Calculations on CuInPd2 (P4/mmm) with HISS yield a density of states within about 0.4 eV of the Fermi level of 0.193 states/eV per atom.